DFT results

1. hydroxylated monoclinic ZrO2(-111) with 4.5 bridging OH nm⁻², reaction O-H* + Hf(NO3)4 → O-Hf(NO3)3* + HNO3, cell footprint 1.33 nm²: r²SCAN+rVV10 d(Hf–O) of the new bond in the product 1.90 Å
2. short-circuited metal-ferroelectric-metal capacitor of P4mm BaTiO3(001) with SrO-terminated SrRuO3(001) as the metal, thickness 17 cation planes, terminated by TiO2, in-plane biaxial strain -3%, SrRuO3 in the cubic perovskite structure strained to match the ferroelectric, abrupt junctions, single-domain state: RPBE on r²SCAN+rVV10 geometries (remark: the same calculation in HSE06 missed its lab check; sensitive to spin; carriers spilled into the film in r2SCAN+rVV10, so barriers and fields reflect a pinned band edge, not the interface) Φn (P pointing away from the interface) 1.17 eV, φBn at the interface where P points from the film into the electrode -0.16 eV, φBp at the interface where P points from the electrode into the film 0.79 eV, hole injection barrier at the electrode to which the polarization points 2.11 eV
3. gas-phase ion-pair formation e⁻ + GaMe3(SMe2) → GaMe2(SMe2)⁺ + CH3⁻ + e⁻: ωB97M-V//ωB97X-D3(BJ) (remark: not checked against measurements) Eth (thermochemical, 0 K) 8.14 eV
4. inverse perovskite Sc3InC, cell and coordinates from the r²SCAN meta-GGA: r²SCAN+SOC + Boltzmann transport with a constant relaxation time (remark: the same calculation in r2SCAN missed its lab check on Hall coefficients for a constant mean free path; its Fermi surface is small, so slight doping could change this greatly) low-field Hall coefficient R0 at T = 295 K -177 ×10⁻¹⁰ m³/C
5. YB12 in Fm-3m, r2SCAN structure: GGA-PBEsol average Fermi velocity 10.4 ×10⁵ m/s
6. N on O's site in amorphous In-Zn oxide (In:Zn = 2:1), at an O site originally bonded to Zn at 1.87 Å, In at 2.04 Å, Zn at 2.05 Å, Fermi level at the conduction band minimum, against ½N2 and ½O2: r²SCAN (remark: a learned potential made the glass; not checked against measurements, and a related check on crystals missed; one site in one model; in a larger cell the conduction band may take its electrons) formation energy in charge state +1 4.66 eV, formation energy in charge state -1 4.56 eV
7. Pd5HgAs in P4/mmm, r2SCAN structure: r²SCAN + Boltzmann transport with a constant relaxation time (remark: this method missed its lab check on Hall coefficients for a constant mean free path; a component's sign depends on the scattering that is assumed) ordinary low-field Hall coefficient RH for B ∥ a at 295 K (negative for electrons) 0.805 ×10⁻¹⁰ m³/C, ordinary Hall resistivity per unit field ρH/B at 295 K for weak B along c (negative for electron-like conduction) -1.06 ×10⁻¹⁰ m³/C, direction-averaged ordinary low-field Hall coefficient RH at 295 K (negative for electrons) 0.182 ×10⁻¹⁰ m³/C
8. Mg_Al at the 180° (21-30) domain wall in wurtzite AlN, +2% biaxial basal-plane strain, IDB* whose step shifts kinks spaced 2½ cells apart, defect in charge state -1, 82 Å² of boundary per defect: HSE06 on r²SCAN+rVV10 geometries (remark: not checked against measurements; uncorrected for its images' field, which can attract the wall) activation energy for the domain wall to step through the defect (easier direction) 0.708 eV, Eb (wall step through the defect, harder direction) 0.714 eV, overall migration barrier of the domain wall past the defect in the easier direction 0.923 eV, overall energy barrier for the domain wall to pass the defect, harder direction 0.994 eV
9. gas-phase dissociative ionization e⁻ + Ru(allyl)Cl(CO) → Ru(allyl)(CO)⁺ + Cl + 2 e⁻: ωB97M-V//ωB97X-D3(BJ) (remark: not checked against measurements) Eth (thermochemical, 0 K) 10.86 eV
10. silicon carbide in P6_3mc, interstitial H at the C core of the Frank partial of vacancy type, 4H polytype, b = 1/4[0001], line direction ⟨11-20⟩, fault plane (0001), lowest-energy core found, one defect every 12.3 Å along the line: r²SCAN d_min(H–X) in bulk, X = any neighboring atom, charge state +1 1.11 Å, Löwdin charge of H in the bulk, charge state +1 0.26 e
11. acetic acid adsorbed on Mo(110), with half a layer of O in threefold hollows (2×1), 0.89 intact molecules per nm²: r²SCAN+rVV10 d_min(O_ads-Mo_surf) 2.18 Å, minimum H···O distance of the O–H···O hydrogen bonds donated by the adsorbate 1.51 Å, maximum adsorption-induced C–O bond length change -0.070 Å, maximum adsorption-induced O–H bond length change 0.069 Å, largest change in C-C bond length on adsorption -0.018 Å
12. wurtzite cadmium selenide, Ru-on-Cd substitution (Ru(Cd)): r²SCAN+rVV10 net atomic charge of Ru from Bader analysis, defect charge state +2 0.59 e, net atomic charge of Ru from Bader analysis, defect charge state +1 0.58 e
13. O_i near the a-SiO2/a-InGaZnO4 interface, 2.9 Å into the amorphous InGaZnO4 from interface 2, bonded to 2 O + 1 Zn at charge +2, bonded to 1 In + 1 Si + 2 Zn at charge -2: HSE (remark: one site in one model) total spin magnetic moment (q = +2) 0.00 Bohr magnetons, shortest bond distance from the O atom, to a neighboring O, charge state +2 1.407 Å, net atomic charge on the O atom from IAO population analysis, charge state +2 -0.06 e
14. single HF molecule on freestanding graphene with a pore formed by removing one six-carbon ring and substituting N for the 6 edge atoms, saddle-point configuration for penetration: r²SCAN+rVV10 (remark: within the noise) imaginary frequency along the reaction coordinate with the sheet fixed 97 cm^-1
15. Cl loss from SiCl3N(CH3)2* to give SiCl2N(CH3)2* and Cl* on the Si-terminated (210) facet of TiSi (axis convention b < c < a): optB88-vdW//rev-vdW-DF2 (remark: the same calculation in rev-vdW-DF2 missed its lab check) activation barrier relative to the adsorbed reactant 0.32 eV, Ea,app (from the gas-phase reactant) -0.68 eV
16. single gas-phase pair of neutral Si and Hg atoms, lowest potential curve found, separated-atom asymptote set to zero: scalar-relativistic CCSD(T) (remark: not checked against measurements) two-body interaction energy at 0.5 Å separation 1625.2 eV, two-body interaction energy at 0.6 Å separation 909.0 eV, two-body interaction energy at 0.7 Å separation 545.7 eV, two-body interaction energy at 0.8 Å separation 342.3 eV, two-body interaction energy at 0.9 Å separation 215.2 eV, two-body interaction energy at 1 Å separation 135.1 eV
17. pyrrole adsorbed on bare W(110), 0.88 intact molecules per nm²: r²SCAN+rVV10 energy cost of deforming the surface to its adsorbed geometry 0.32 eV, adsorbate strain energy (distortion/interaction analysis) 3.11 eV, interaction energy (E_int) of the distorted fragments, adsorbate and surface -6.17 eV, change in nonlocal dispersion energy on adsorption -0.59 eV
18. oxygen vacancy in amorphous In–Ga–O (In:Ga = 1:2), 180-atom cell, configuration 4: HSE (remark: a learned potential made the glass; not checked against measurements; corrected for the glass's own relaxation) long-range migration barrier from the lowest-energy site, charge state +2 1.33 eV
19. clean surface of InGaZnO4 in the amorphous phase, surface Zn atom (bonded to 3 O, and to N of the adsorbate; 1.6 Å below the adsorbate-free surface's top heavy atom; one of 2 alike) beside intact adsorbed N2H4, at a coverage of 0.86/nm²: HSE06 ΔSCF on r²SCAN+rVV10 geometries (remark: its lab check passed, but had no case like this; one small patch, and a learned potential made the glass) Zn 2p3/2 core-level shift with respect to the substrate line 0.41 eV
20. gaseous SiF3Cl, name: chlorotrifluorosilane: binary-encounter-Bethe (BEB) theory on Hartree-Fock orbitals with an ωB97M-V threshold (remark: not checked against measurements) total EI cross section (200 eV) 6.54 Å², total EI cross section (500 eV) 4.18 Å², total EI cross section (1000 eV) 2.63 Å²
21. alpha-quartz SiO2 in P3221, Ge on Si's site next to S on O's site, charge 0, atom: S with 1 Si at 2.08 Å and 1 Ge at 2.14 Å, part of the defect: r²SCAN net Bader charge on S in the ground state -1.07 e
22. boron nitride in P6_3mc, 1/3[2-1-10](0001) slip, shuffle-set slip: r²SCAN (remark: not checked against measurements) unstable SFE with both in-plane and out-of-plane relaxation 7141 mJ/m², u_max/u_slip on the γ-line, relaxed both normal to the plane and sideways 0.5
23. Rh(CH2CHCH2)3 + BH3 → RhH(CH2CHCH2)2 + BH2CH2CHCH2 ligand-exchange transition state in the gas phase, step 2 of 2 along the singlet reaction coordinate: ωB97X-D3(BJ) distance between the B and C atoms that become bonded in the reaction 1.56 Å, Mayer bond index of the B-C bond that the reaction creates 1.09
24. silicon substituted for carbon near the interface of SiO2 with the (11-20) face of 4H-SiC, on the 4H-SiC side, 3.7 Å from interface 2, site with 4 Si nearest neighbors: HSE (remark: one site in one model; its depth differs with its charge) total spin magnetic moment (q = +4) 0.00 Bohr magnetons, shortest bond length of the Si atom, to C, charge state +4 1.859 Å, net atomic charge on the Si atom from IAO population analysis, charge state +4 0.75 e